Within r2SCAN, B on Al's site in Al8SbAs7 in F-43m (an ordered alloy, on the 16e site with 3 As + 1 Sb neighbours at a mean 2.49 Å) is found to have a minimum B–As interatomic distance in charge state 0 of 2.17 Å and a B displacement from the ideal lattice site, charge state 0 of 0.03 Å.